DFT results

Ca3Cr3N5 [P-1], evaluated at temperature T = 600 K by r2SCAN meta-GGA => frequency below which heat is carried in 100 nm grains (50%) 64 cm-1, frequency below which heat is carried in 100 nm grains (90%) 217 cm-1